Simulation summary

trigonal WTaSSe3 [P-3m1] (P = 8 GPa) was studied in HISS, where its density of states N(E) averaged over approximately EF ± 0.4 eV equals 0.266 states/eV per atom.